DFT results

AgNCO in P2$_{1}$/m, As$_{\mathrm{O}}$ center, 1 in 8 by N12 → total magnetization of the cell 1 μB, largest on-site spin moment 0.198 μB
Cd$_{5}$ZnSe$_{2}$Te$_{4}$ in P3m1 by DFT (r2SCAN) → cell length a 4.483 Å, lattice parameter c 22.01 Å